Simulation summary

crystal  space group  system  method  calculated band gap [eV]  experiment
CO2  P6_222, #180  -  r²SCAN  7.08  -
AlBeIrZr  P-43m, #215  -  LAK  0.00  -
Mg2S5Se2Zn5  Cm, #8  -  optB88-vdW  2.13  -
S2Sn  P2_1/c, #14  -  rev-vdW-DF2  1.42  S2Sn (P-3m1): band gap 2.31 eV
La3Li2Sn2  Immm, #71  -  PBEsol  0.00  -
Al10Co3NiTi2  Amm2, #38  +1.6% [010] uniaxial strain  HSE06  0.00  -
AsP3S4Sc8  R-3m, #166  -  r²SCAN+SOC  0.00  -
As2BeGeNa2  P3m1, #156  -  r²SCAN0  2.51  -
MnFe3Pd  I4mm  -  vdW-DF-C09  0.00  -
Ca4ClPS2  I4/mmm, #139  -  TPSSh  2.18  -
CCa2Ni6Sn  R-3m, #166  +2.4% (0001) biaxial strain, out-of-plane dimension fixed  r²SCAN  0.00  -
NaBaVF6  P312  +1% biaxial strain in the (0001) plane  TASK  0.87  -